According to PET-OMat-S (machine-learned potential), the V5S4 (110) surface (space group I4/m) (6.3 Å film) has a surface energy of 0.76 J/m².